Relaxed structures from a DFT study of Ir on Al's site in Al7BN8 (Cm)

They can include metastable forms and reference structures, such as a clean host or a free molecule. Learned potentials proposed many of the starting structures, and made any amorphous part.

A periodic cell (Al41B6IrN48, charge +1, net moment 1 μB), relaxed in HSE06 with forces of up to 0.14 eV/Å left:
96
Lattice="9.7657 0 0.0055 4.8829 -9.1373 0.0027 -0.0177 0 -10.5579" pbc="T T T"
Al 4.872 -9.129 -10.552
N 12.893 -6.107 -10.524
N 8.017 -3.036 -10.543
Al 9.894 -3.038 -10.537
Al 7.352 -4.501 -9.651
N 5.567 -7.615 -9.624
Ir 7.6 -7.596 -9.57
N 10.232 -7.584 -9.624
Al 12.214 -7.574 -9.631
Al 2.492 -4.603 -9.643
N 10.373 -4.593 -9.64
N 5.48 -4.543 -9.638
N 5.498 -1.557 -9.633
Al 7.382 -1.558 -9.636
Al 2.465 -1.511 -9.616
N 10.363 -1.484 -9.627
Al 4.947 -4.589 -7.856
Al 9.835 -4.569 -7.86
Al 4.952 -1.526 -7.854
Al 4.96 -7.621 -7.835
Al 9.862 -7.64 -7.785
N 12.794 -7.503 -7.809
N 3.029 -4.716 -7.795
N 7.917 -4.466 -7.815
N 7.914 -1.673 -7.793
Al 9.831 -1.548 -7.843
N 3.032 -1.408 -7.786
N 7.93 -7.829 -7.615
N 5.535 -6.101 -6.992
N 10.595 -6.094 -7.008
B 12.221 -6.084 -6.987
Al 2.496 -3.064 -6.975
N 5.708 -3.056 -7.019
N 10.422 -3.061 -6.994
B 7.327 -3.039 -6.992
N 0.816 -0.021 -6.997
N 5.553 -0.027 -6.982
Al 7.39 -0.022 -6.975
Al 7.363 -6.066 -6.943
B 2.431 -0.046 -6.922
N 12.738 -6.099 -5.407
N 7.856 -3.05 -5.418
N 2.969 -0.033 -5.369
Al 4.869 -6.099 -5.275
N 3.134 -3.056 -5.254
Al 5.011 -3.053 -5.261
Al 9.757 -3.053 -5.279
Al 4.875 -0.02 -5.267
N 8.017 -0.007 -5.253
N 8.022 -6.094 -5.245
Al 9.9 -6.092 -5.247
Al 0.123 -0.012 -5.244
Al 12.255 -7.655 -4.371
N 5.493 -7.595 -4.36
Al 7.372 -7.589 -4.371
N 10.374 -7.648 -4.363
N 5.489 -4.6 -4.365
Al 7.369 -4.595 -4.378
Al 2.495 -4.543 -4.367
N 10.382 -4.544 -4.359
Al 2.484 -1.582 -4.352
N 5.497 -1.511 -4.355
Al 7.377 -1.496 -4.367
N 10.37 -1.561 -4.344
Al 4.951 -7.624 -2.588
Al 9.841 -7.6 -2.589
Al 9.846 -4.573 -2.588
Al 4.953 -4.546 -2.589
Al 4.96 -1.539 -2.584
Al 9.837 -1.512 -2.569
N 12.802 -7.75 -2.521
N 7.92 -7.476 -2.533
N 7.921 -4.677 -2.549
N 3.038 -4.434 -2.516
N 3.038 -1.657 -2.507
N 7.922 -1.38 -2.514
Al 7.366 -9.124 -1.751
N 10.611 -9.134 -1.755
N 5.7 -6.084 -1.763
B 7.324 -6.058 -1.787
N 5.538 -9.129 -1.708
B 12.231 -9.13 -1.749
N 10.443 -6.091 -1.731
Al 12.281 -6.093 -1.706
B 2.455 -3.045 -1.721
N 5.547 -3.043 -1.713
Al 7.386 -3.036 -1.71
N 10.598 -3.043 -1.731
N 7.868 -6.004 -0.275
N 12.737 -9.116 -0.098
N 2.981 -3.04 -0.119
Al 5.037 -6.079 0
Al 9.77 -6.048 -0.039
Al 4.881 -3.046 -0.003
N 3.19 -0.053 -0.033
Al 5.091 -0.034 -0.01

A periodic cell (Al41B6IrN48, net moment 2 μB), relaxed in HSE06:
96
Lattice="9.7657 0 0.0055 4.8829 -9.1373 0.0027 -0.0177 0 -10.5579" pbc="T T T"
Al 4.89 -9.121 -10.547
Al 5.019 -6.083 -10.548
N 12.885 -6.11 -10.525
N 8.013 -3.033 -10.534
Al 9.887 -3.038 -10.532
N 5.545 -7.609 -9.628
N 10.225 -7.586 -9.626
Al 12.207 -7.579 -9.634
Ir 7.606 -7.526 -9.561
Al 2.488 -4.608 -9.646
N 10.37 -4.593 -9.635
N 5.476 -4.54 -9.636
Al 7.357 -4.53 -9.646
N 5.508 -1.558 -9.628
Al 7.386 -1.554 -9.636
Al 2.476 -1.505 -9.631
N 10.366 -1.489 -9.627
Al 4.951 -4.59 -7.856
Al 9.828 -4.566 -7.858
Al 4.953 -1.527 -7.855
Al 4.97 -7.615 -7.85
Al 9.836 -7.647 -7.787
N 12.791 -7.5 -7.807
N 3.028 -4.72 -7.796
N 7.913 -4.43 -7.793
N 7.922 -1.662 -7.792
Al 9.838 -1.543 -7.845
N 3.037 -1.42 -7.789
N 7.936 -7.836 -7.56
N 5.534 -6.099 -6.991
Al 7.371 -6.095 -6.986
N 10.589 -6.097 -7.01
B 12.218 -6.09 -6.993
Al 2.499 -3.064 -6.982
N 5.708 -3.055 -7.016
N 10.425 -3.059 -6.993
B 7.339 -3.05 -6.999
N 0.819 -0.018 -6.999
N 5.557 -0.028 -6.979
Al 7.393 -0.018 -6.976
B 2.45 -0.029 -6.928
N 12.74 -6.102 -5.406
N 7.857 -3.043 -5.412
N 2.971 -0.041 -5.354
Al 4.874 -6.099 -5.278
N 8.014 -6.086 -5.256
Al 9.888 -6.093 -5.252
N 3.133 -3.061 -5.258
Al 5.01 -3.051 -5.262
Al 9.756 -3.053 -5.28
Al 4.873 -0.021 -5.267
Al 0.127 -0.011 -5.249
N 8.018 -0.005 -5.25
Al 12.256 -7.653 -4.368
N 5.494 -7.595 -4.36
Al 7.377 -7.585 -4.372
N 10.373 -7.647 -4.362
N 5.486 -4.597 -4.365
Al 7.366 -4.593 -4.39
Al 2.496 -4.548 -4.37
N 10.384 -4.547 -4.362
Al 2.483 -1.587 -4.352
N 5.499 -1.511 -4.351
Al 7.379 -1.495 -4.363
N 10.367 -1.563 -4.346
Al 4.959 -7.623 -2.584
Al 9.838 -7.603 -2.584
N 7.92 -4.663 -2.568
Al 9.841 -4.574 -2.59
Al 4.953 -4.548 -2.587
Al 4.954 -1.539 -2.578
Al 9.838 -1.512 -2.567
N 12.806 -7.749 -2.521
N 7.921 -7.48 -2.535
N 3.039 -4.443 -2.521
N 3.033 -1.675 -2.522
N 7.923 -1.381 -2.511
N 5.698 -6.081 -1.76
B 7.333 -6.042 -1.778
N 5.542 -9.132 -1.713
Al 7.377 -9.136 -1.73
N 10.613 -9.134 -1.747
B 12.232 -9.131 -1.738
N 10.443 -6.091 -1.732
Al 12.28 -6.096 -1.705
B 2.457 -3.049 -1.72
N 5.546 -3.043 -1.711
Al 7.387 -3.038 -1.701
N 10.594 -3.048 -1.731
N 7.874 -5.932 -0.306
N 12.747 -9.116 -0.102
N 2.979 -3.063 -0.123
N 3.194 -0.121 -0.055
Al 9.752 -6.044 -0.039
Al 4.88 -3.044 0.003
Al 5.044 -0.043 -0.005

A periodic cell (Al41B6IrN48, charge -1, net moment 1 μB), relaxed in HSE06 with forces of up to 0.13 eV/Å left:
96
Lattice="9.7657 0 0.0055 4.8829 -9.1373 0.0027 -0.0177 0 -10.5579" pbc="T T T"
Al 4.902 -9.105 -10.554
Al 4.986 -6.1 -10.538
N 12.858 -6.101 -10.547
Al 2.475 -4.595 -9.669
Al 7.36 -4.566 -9.716
N 10.353 -4.595 -9.676
N 5.474 -4.546 -9.672
N 5.507 -1.543 -9.654
Al 7.386 -1.539 -9.673
N 5.549 -7.601 -9.629
N 10.199 -7.569 -9.648
Al 12.184 -7.568 -9.647
Al 2.484 -1.464 -9.632
N 10.371 -1.485 -9.647
Ir 7.645 -7.425 -9.518
Al 4.981 -7.624 -7.868
Al 4.958 -4.595 -7.886
Al 9.814 -4.574 -7.895
Al 4.95 -1.528 -7.879
Al 9.834 -1.548 -7.872
Al 9.803 -7.659 -7.802
N 12.786 -7.495 -7.825
N 3.029 -4.728 -7.824
N 7.905 -4.412 -7.836
N 7.922 -1.637 -7.847
N 3.039 -1.434 -7.792
N 7.926 -7.9 -7.531
N 5.697 -3.055 -7.054
B 7.351 -3.038 -7.055
N 5.539 -6.101 -7.013
Al 7.382 -6.111 -7.037
N 10.583 -6.108 -7.041
B 12.221 -6.105 -7.025
Al 2.499 -3.076 -7.001
N 10.425 -3.068 -7.026
N 0.809 -0.034 -7.006
N 5.556 -0.033 -6.995
Al 7.391 -0.018 -7.001
B 2.452 -0.046 -6.923
N 7.855 -3.012 -5.538
N 12.756 -6.12 -5.438
Al 4.887 -6.107 -5.303
N 8.012 -6.076 -5.278
Al 9.892 -6.089 -5.28
N 3.15 -3.063 -5.281
Al 5.023 -3.055 -5.29
Al 9.751 -3.074 -5.306
N 2.965 -0.06 -5.329
Al 0.116 -0.026 -5.268
Al 4.867 -0.034 -5.281
N 8.009 -0.006 -5.269
Al 7.395 -4.521 -4.467
N 10.35 -7.65 -4.379
Al 12.239 -7.653 -4.395
N 5.486 -7.608 -4.38
Al 7.363 -7.581 -4.397
Al 2.545 -4.563 -4.399
N 5.504 -4.607 -4.389
N 10.461 -4.558 -4.432
Al 2.474 -1.609 -4.357
N 10.35 -1.579 -4.359
N 5.514 -1.521 -4.368
Al 7.396 -1.514 -4.378
N 8.105 -4.159 -2.86
Al 9.871 -4.488 -2.67
Al 4.908 -7.671 -2.62
Al 9.826 -7.586 -2.596
Al 5.015 -4.567 -2.599
Al 4.968 -1.537 -2.594
Al 9.806 -1.535 -2.581
N 12.779 -7.713 -2.55
N 7.88 -7.523 -2.53
N 3.088 -4.453 -2.541
N 3.052 -1.69 -2.54
N 7.899 -1.264 -2.51
N 10.591 -9.111 -1.759
B 12.225 -9.097 -1.765
N 5.687 -6.174 -1.761
N 10.425 -6.049 -1.792
Al 12.265 -6.068 -1.734
B 2.483 -3.028 -1.721
N 5.562 -3.044 -1.724
N 10.655 -3.026 -1.74
Al 7.41 -2.945 -1.749
Al 2.481 -0.061 -1.728
N 0.646 -0.015 -1.738
B 7.195 -6.455 -1.616
N 7.87 -5.899 -0.471
N 12.746 -9.086 -0.117
Al 9.718 -6.036 -0.101
N 2.993 -3.049 -0.125
N 3.174 -0.1 -0.07
Al 4.888 -3.038 -0.015
N 8.033 -3.021 -0.008
Al 9.908 -3.029 -0.005
Al 5.003 -0.028 -0.021

A periodic cell (Al41B6IrN48, charge -2), relaxed in HSE06:
96
Lattice="9.7657 0 0.0055 4.8829 -9.1373 0.0027 -0.0177 0 -10.5579" pbc="T T T"
Al 4.924 -9.097 -10.545
Al 4.998 -6.099 -10.532
N 12.86 -6.109 -10.548
N 8.004 -3.052 -10.542
Al 7.378 -4.668 -9.651
Al 2.479 -4.603 -9.667
N 10.361 -4.594 -9.668
N 5.472 -4.544 -9.666
Al 7.39 -1.551 -9.667
N 5.511 -1.54 -9.651
N 5.568 -7.588 -9.631
N 10.198 -7.565 -9.649
Al 12.183 -7.573 -9.643
Al 2.486 -1.477 -9.644
N 10.369 -1.494 -9.647
Ir 7.694 -7.309 -9.482
Al 5 -7.613 -7.877
Al 4.964 -4.587 -7.883
Al 9.789 -4.569 -7.892
Al 4.947 -1.522 -7.878
Al 9.833 -1.546 -7.871
Al 9.783 -7.653 -7.8
N 12.792 -7.49 -7.822
N 3.029 -4.731 -7.82
N 7.896 -4.313 -7.785
N 7.926 -1.606 -7.841
N 3.038 -1.457 -7.8
N 7.937 -7.933 -7.497
Al 7.399 -6.117 -7.171
N 5.543 -6.093 -7.015
N 10.587 -6.104 -7.041
B 12.222 -6.102 -7.027
Al 2.497 -3.084 -7.002
N 10.425 -3.065 -7.02
N 5.686 -3.038 -7.044
B 7.364 -3.012 -7.043
N 0.805 -0.037 -7.008
N 5.559 -0.027 -6.993
Al 7.392 -0.004 -6.998
B 2.458 -0.056 -6.935
N 7.852 -2.98 -5.517
N 12.762 -6.12 -5.435
Al 4.899 -6.102 -5.312
N 8.002 -6.066 -5.325
Al 9.874 -6.086 -5.292
N 3.145 -3.066 -5.279
Al 9.744 -3.072 -5.302
Al 5.019 -3.047 -5.287
N 2.964 -0.076 -5.325
Al 0.114 -0.026 -5.271
Al 4.862 -0.03 -5.283
N 8.005 0.001 -5.261
Al 7.398 -4.519 -4.493
N 5.486 -7.607 -4.388
Al 7.367 -7.574 -4.436
N 10.346 -7.645 -4.381
Al 12.235 -7.646 -4.393
Al 2.543 -4.568 -4.4
N 5.505 -4.6 -4.391
N 10.459 -4.561 -4.433
Al 2.47 -1.615 -4.353
N 10.346 -1.578 -4.355
N 5.507 -1.514 -4.358
Al 7.391 -1.506 -4.363
N 8.105 -4.15 -2.88
Al 9.865 -4.495 -2.671
Al 4.91 -7.677 -2.626
Al 9.819 -7.587 -2.595
N 7.874 -7.537 -2.557
Al 5.016 -4.572 -2.6
Al 4.963 -1.539 -2.583
Al 9.802 -1.541 -2.575
N 12.781 -7.719 -2.549
N 3.089 -4.465 -2.546
N 3.048 -1.707 -2.545
N 7.894 -1.273 -2.494
B 12.224 -9.104 -1.754
N 5.684 -6.182 -1.77
N 10.428 -6.053 -1.792
N 10.588 -9.11 -1.749
Al 12.267 -6.076 -1.732
B 2.481 -3.035 -1.715
N 5.559 -3.05 -1.722
Al 7.41 -2.97 -1.728
N 10.649 -3.034 -1.735
Al 2.484 -0.072 -1.723
N 0.644 -0.019 -1.741
B 7.199 -6.463 -1.642
N 7.88 -5.875 -0.535
N 12.756 -9.089 -0.112
Al 9.705 -6.027 -0.098
N 2.997 -3.07 -0.131
N 3.162 -0.138 -0.08
Al 4.895 -3.041 -0.007
Al 9.892 -3.039 0.004
Al 4.968 -0.027 -0.012

A periodic cell (Al41B6IrN48, charge -3, net moment 1 μB), relaxed in HSE06:
96
Lattice="9.7657 0 0.0055 4.8829 -9.1373 0.0027 -0.0177 0 -10.5579" pbc="T T T"
Al 5.004 -6.109 -10.528
N 8.004 -3.064 -10.539
N 5.348 -7.651 -9.652
N 10.437 -7.615 -9.67
Al 12.313 -7.59 -9.658
Al 2.476 -4.605 -9.67
N 10.362 -4.606 -9.665
N 5.465 -4.539 -9.667
N 5.508 -1.552 -9.652
Al 7.383 -1.563 -9.673
N 10.38 -1.515 -9.653
Al 7.377 -4.684 -9.637
Al 2.497 -1.452 -9.649
Ir 7.599 -7.201 -9.43
Al 4.998 -7.607 -7.876
Al 9.779 -7.633 -7.895
Al 4.963 -4.583 -7.885
Al 9.78 -4.574 -7.895
Al 4.947 -1.512 -7.881
Al 9.837 -1.54 -7.878
N 12.806 -7.471 -7.785
N 3.03 -4.723 -7.82
N 7.891 -4.279 -7.769
N 7.927 -1.584 -7.845
N 3.038 -1.456 -7.801
N 7.944 -7.925 -7.49
Al 7.396 -6.103 -7.181
Al 12.264 -9.118 -6.999
N 5.537 -6.082 -7.003
N 10.585 -6.103 -7.047
B 12.219 -6.113 -7.035
Al 2.493 -3.081 -7.006
N 10.421 -3.063 -7.02
N 5.681 -3.028 -7.041
B 7.364 -2.999 -7.039
N 0.809 -0.033 -7.006
N 5.549 -0.008 -7.008
B 2.459 -0.041 -6.938
N 7.85 -2.969 -5.512
N 12.757 -6.113 -5.418
N 12.883 -9.133 -5.257
Al 4.89 -6.099 -5.306
N 7.997 -6.06 -5.323
Al 9.871 -6.091 -5.304
N 3.137 -3.064 -5.276
Al 9.743 -3.073 -5.301
Al 5.012 -3.042 -5.288
N 2.963 -0.072 -5.32
Al 0.111 -0.024 -5.274
Al 4.859 -0.016 -5.301
Al 7.395 -4.514 -4.495
N 5.485 -7.606 -4.386
Al 7.366 -7.571 -4.436
N 10.345 -7.642 -4.38
Al 12.234 -7.642 -4.386
Al 2.533 -4.566 -4.395
N 5.501 -4.594 -4.389
N 10.449 -4.565 -4.428
N 10.348 -1.578 -4.36
N 5.498 -1.506 -4.365
Al 7.383 -1.502 -4.365
Al 2.472 -1.607 -4.348
N 8.105 -4.152 -2.885
Al 9.857 -4.518 -2.654
Al 4.913 -7.683 -2.619
Al 9.821 -7.591 -2.59
N 7.875 -7.54 -2.558
Al 5.012 -4.578 -2.597
Al 9.804 -1.553 -2.58
Al 4.962 -1.54 -2.584
N 12.784 -7.722 -2.548
N 3.085 -4.465 -2.548
N 3.047 -1.702 -2.537
N 7.895 -1.288 -2.508
N 10.587 -9.123 -1.762
N 5.687 -6.184 -1.771
N 10.418 -6.067 -1.769
N 0.657 -0.034 -1.753
B 12.225 -9.127 -1.746
Al 12.256 -6.079 -1.725
N 5.559 -3.054 -1.726
B 2.48 -3.035 -1.71
Al 7.411 -2.981 -1.725
N 10.647 -3.043 -1.737
Al 2.498 -0.062 -1.698
B 7.203 -6.465 -1.633
N 7.896 -5.864 -0.55
N 7.879 -0.006 -0.161
N 2.994 -3.058 -0.135
N 3.189 -0.086 -0.052
Al 9.705 -6.111 -0.024
N 12.895 -6.078 -0.01
Al 9.892 -3.063 0.005
Al 4.89 -3.042 -0.009
Al 0.025 -0.009 -0.016
Al 5.009 -0.003 0.003

A periodic cell (Al41B6IrN48, charge -4), relaxed in HSE06 with forces of up to 0.19 eV/Å left:
96
Lattice="9.7657 0 0.0055 4.8829 -9.1373 0.0027 -0.0177 0 -10.5579" pbc="T T T"
Al 9.923 -9.119 -10.539
Al 9.691 -6.187 -10.495
Al 5.033 -6.122 -10.517
N 8.009 -3.075 -10.539
N 10.629 -7.655 -9.68
Al 12.512 -7.606 -9.671
Al 2.477 -4.606 -9.673
N 10.374 -4.612 -9.66
N 5.473 -4.538 -9.663
N 5.501 -1.566 -9.653
Al 7.371 -1.575 -9.682
N 10.394 -1.531 -9.661
Al 2.512 -1.436 -9.655
N 5.033 -7.709 -9.647
Al 7.388 -4.689 -9.628
Ir 7.654 -7.129 -9.39
Al 9.759 -7.598 -7.991
Al 5 -7.6 -7.854
Al 4.966 -4.573 -7.884
Al 9.772 -4.581 -7.901
N 7.926 -1.554 -7.854
Al 4.945 -1.497 -7.883
Al 9.834 -1.534 -7.887
N 3.038 -4.706 -7.821
N 7.889 -4.247 -7.756
N 3.036 -1.452 -7.805
N 12.817 -7.436 -7.721
N 7.93 -7.918 -7.47
Al 7.403 -6.089 -7.181
N 10.415 -9.122 -7.025
Al 12.245 -9.086 -7.006
N 5.54 -6.066 -6.993
N 10.586 -6.096 -7.048
B 12.213 -6.124 -7.032
Al 2.488 -3.077 -7.012
N 10.415 -3.058 -7.022
N 5.678 -3.014 -7.035
B 7.359 -2.987 -7.034
N 0.806 -0.036 -7.002
B 2.449 -0.027 -6.94
N 7.846 -2.958 -5.505
N 12.754 -6.099 -5.39
Al 9.734 -9.136 -5.319
N 12.872 -9.129 -5.257
Al 4.882 -6.093 -5.302
N 7.996 -6.051 -5.318
Al 9.87 -6.092 -5.315
N 3.127 -3.059 -5.276
Al 9.741 -3.073 -5.304
Al 5.001 -3.038 -5.288
N 2.959 -0.069 -5.314
Al 0.101 -0.023 -5.276
Al 7.391 -4.51 -4.494
N 5.482 -7.605 -4.388
Al 7.365 -7.567 -4.44
N 10.341 -7.638 -4.379
Al 12.232 -7.635 -4.379
Al 2.52 -4.559 -4.387
N 5.496 -4.587 -4.385
N 10.436 -4.564 -4.42
N 10.348 -1.577 -4.365
N 5.485 -1.498 -4.375
Al 7.369 -1.494 -4.375
Al 2.471 -1.599 -4.347
N 8.092 -4.183 -2.877
Al 4.911 -7.686 -2.618
N 12.787 -7.722 -2.552
Al 9.824 -7.595 -2.583
N 7.876 -7.541 -2.564
Al 5.002 -4.585 -2.591
Al 9.845 -4.544 -2.635
Al 9.805 -1.564 -2.589
Al 4.957 -1.544 -2.588
N 3.075 -4.457 -2.548
N 3.045 -1.7 -2.535
N 7.895 -1.313 -2.534
N 5.69 -6.191 -1.775
N 0.67 -0.044 -1.764
N 5.701 -0.002 -1.779
N 10.408 -6.082 -1.743
Al 12.245 -6.082 -1.715
N 5.557 -3.059 -1.729
N 10.641 -3.052 -1.742
B 2.479 -3.04 -1.71
Al 7.411 -2.998 -1.725
Al 2.513 -0.054 -1.685
B 7.338 -0.029 -1.742
B 7.21 -6.459 -1.639
N 7.894 -5.867 -0.553
N 7.874 -0.081 -0.23
N 2.994 -3.045 -0.141
N 12.923 -6.032 -0.036
Al 9.898 -3.086 0.006
Al 4.887 -3.05 -0.01
N 3.219 -0.056 -0.04
Al 9.76 -0.068 -0.042

A periodic cell (Al41B6IrN48), relaxed in HSE06 with forces of up to 0.44 eV/Å left:
96
Lattice="9.7657 0 0.0055 4.8829 -9.1373 0.0027 -0.0177 0 -10.5579" pbc="T T T"
Al 5.054 -6.1 -10.552
Al 4.9 -9.11 -10.543
N 12.903 -6.109 -10.523
N 8.015 -3.041 -10.54
Al 9.894 -3.039 -10.533
Al 2.491 -4.603 -9.65
Al 7.365 -4.562 -9.684
N 5.571 -7.618 -9.599
N 10.229 -7.586 -9.603
Al 12.217 -7.572 -9.623
N 10.367 -4.605 -9.646
N 5.485 -4.543 -9.644
Al 7.381 -1.557 -9.643
N 5.494 -1.547 -9.637
N 10.369 -1.484 -9.629
Al 2.482 -1.446 -9.635
Ir 7.678 -7.577 -9.462
Al 4.949 -4.592 -7.866
Al 9.83 -4.573 -7.867
Al 4.949 -1.526 -7.857
Al 4.972 -7.62 -7.839
Al 9.852 -7.65 -7.759
N 12.791 -7.502 -7.795
N 3.028 -4.717 -7.799
N 7.912 -4.449 -7.813
N 7.919 -1.668 -7.801
Al 9.838 -1.544 -7.848
N 3.035 -1.411 -7.783
N 7.942 -7.859 -7.509
N 5.533 -6.095 -6.985
Al 7.364 -6.065 -6.952
N 10.595 -6.093 -7.004
B 12.221 -6.091 -6.99
Al 2.496 -3.064 -6.986
N 5.705 -3.057 -7.023
N 10.421 -3.063 -6.998
B 7.332 -3.045 -7.008
N 0.812 -0.025 -6.982
N 5.56 -0.039 -6.969
Al 7.394 -0.026 -6.974
B 2.432 -0.037 -6.886
N 12.738 -6.103 -5.403
N 7.854 -3.046 -5.426
Al 4.867 -6.097 -5.275
N 3.13 -3.06 -5.259
Al 5.007 -3.052 -5.266
Al 9.754 -3.058 -5.282
N 2.964 -0.059 -5.331
Al 4.867 -0.026 -5.259
N 8.018 -6.082 -5.247
Al 9.894 -6.092 -5.247
Al 0.117 -0.017 -5.24
N 8.013 -0.01 -5.247
N 10.375 -7.65 -4.366
Al 12.253 -7.655 -4.368
N 5.489 -7.596 -4.368
Al 7.372 -7.59 -4.385
N 5.485 -4.596 -4.367
Al 7.366 -4.585 -4.386
Al 2.497 -4.548 -4.368
N 10.386 -4.547 -4.36
Al 7.377 -1.501 -4.363
Al 2.477 -1.596 -4.339
N 10.361 -1.569 -4.342
N 5.498 -1.516 -4.349
Al 4.946 -7.618 -2.593
Al 9.835 -7.599 -2.591
N 7.92 -7.474 -2.576
N 7.921 -4.654 -2.578
Al 9.841 -4.571 -2.587
Al 4.949 -4.548 -2.588
Al 4.952 -1.538 -2.576
Al 9.832 -1.512 -2.563
N 12.801 -7.747 -2.523
N 3.036 -4.436 -2.517
N 3.03 -1.666 -2.511
N 7.92 -1.381 -2.511
Al 7.365 -9.102 -1.765
N 10.615 -9.13 -1.752
N 5.691 -6.083 -1.78
B 7.339 -6.061 -1.801
N 5.532 -9.124 -1.72
B 12.231 -9.128 -1.741
N 10.445 -6.092 -1.731
Al 12.284 -6.093 -1.701
B 2.456 -3.035 -1.717
N 5.546 -3.043 -1.712
Al 7.388 -3.039 -1.709
N 10.596 -3.043 -1.73
N 7.857 -5.997 -0.356
N 12.746 -9.112 -0.102
N 2.979 -3.033 -0.118
N 3.187 -0.023 -0.102
Al 9.724 -6.065 -0.046
Al 4.88 -3.046 0.001
Al 5.049 -0.023 -0.015

A periodic cell (Al41B6IrN48, charge +4, net moment 2 μB), relaxed in HSE06 with forces of up to 0.27 eV/Å left:
96
Lattice="9.7657 0 0.0055 4.8829 -9.1373 0.0027 -0.0177 0 -10.5579" pbc="T T T"
N 8.01 -9.131 -10.527
N 12.94 -6.106 -10.541
Al 9.909 -6.044 -10.536
N 8.014 -3.041 -10.545
Al 9.892 -3.045 -10.537
N 7.931 -6.024 -10.421
Al 12.295 -7.593 -9.652
N 5.638 -7.621 -9.636
Ir 7.562 -7.565 -9.593
N 10.368 -7.591 -9.645
Al 2.527 -4.607 -9.63
N 10.406 -4.568 -9.607
N 5.493 -4.541 -9.637
Al 2.442 -1.559 -9.588
N 5.464 -1.55 -9.627
Al 7.366 -1.547 -9.64
N 10.356 -1.485 -9.619
Al 7.338 -4.38 -9.52
N 8.055 -7.448 -7.887
Al 4.97 -7.644 -7.785
Al 10.057 -7.573 -7.829
N 12.837 -7.544 -7.828
N 3.046 -4.727 -7.783
Al 4.942 -4.585 -7.848
Al 9.849 -4.538 -7.835
N 7.93 -4.346 -7.753
N 7.889 -1.658 -7.796
Al 9.785 -1.58 -7.849
Al 4.956 -1.521 -7.836
N 3 -1.423 -7.739
N 10.41 -9.131 -6.997
N 5.552 -6.109 -7.004
N 10.636 -6.049 -6.991
N 5.697 -3.05 -7.015
B 7.332 -3.005 -6.975
N 10.427 -3.046 -6.972
N 0.846 -0.079 -6.983
Al 7.382 -0.027 -6.977
B 12.239 -6.028 -6.949
Al 7.352 -5.899 -6.933
Al 2.488 -3.124 -6.939
B 2.308 -0.437 -6.772
N 12.737 -6.097 -5.408
N 7.85 -3.03 -5.401
N 2.946 -0.091 -5.43
Al 4.862 -6.099 -5.277
N 8.018 -6.104 -5.272
Al 5.002 -3.055 -5.258
Al 9.749 -3.05 -5.26
Al 4.873 -0.031 -5.283
N 7.994 -0.013 -5.256
Al 9.897 -6.092 -5.247
N 3.127 -3.073 -5.232
Al 0.082 -0.034 -5.219
Al 7.342 -7.62 -4.467
N 10.343 -7.656 -4.375
Al 12.231 -7.659 -4.386
N 5.481 -7.609 -4.382
Al 2.477 -4.554 -4.353
N 5.492 -4.607 -4.374
Al 7.365 -4.58 -4.416
N 5.476 -1.51 -4.359
Al 7.354 -1.494 -4.358
N 10.364 -4.552 -4.349
Al 2.475 -1.627 -4.309
N 10.37 -1.564 -4.329
Al 4.913 -7.655 -2.62
Al 9.841 -7.596 -2.602
N 7.883 -7.452 -2.581
N 7.889 -4.755 -2.558
Al 9.843 -4.589 -2.584
Al 4.925 -4.524 -2.615
Al 4.958 -1.543 -2.587
Al 9.816 -1.53 -2.567
N 12.78 -7.759 -2.532
N 3.022 -4.435 -2.504
N 3.036 -1.649 -2.478
N 7.904 -1.395 -2.51
B 7.219 -6.094 -2.194
Al 7.344 -9.128 -1.783
N 10.581 -9.133 -1.76
N 5.738 -6.101 -1.819
B 7.341 -0.005 -1.766
N 5.532 -9.131 -1.715
N 10.42 -6.098 -1.709
Al 12.275 -6.102 -1.715
B 2.44 -3.058 -1.709
N 5.536 -3.054 -1.716
Al 7.364 -3.057 -1.707
N 10.582 -3.055 -1.726
N 12.744 -9.133 -0.124
N 2.978 -3.037 -0.106
Al 5.058 -6.036 -0.045
Al 4.875 -3.039 -0.011
Al 5.146 -0.021 -0.006
Al 9.75 -0.049 -0.027
